DFT results

Q: What does GGA-PBE give for L12 Pt3Zn (Pm-3m)?
A: The shear modulus μ is 67 GPa and the E is 181 GPa.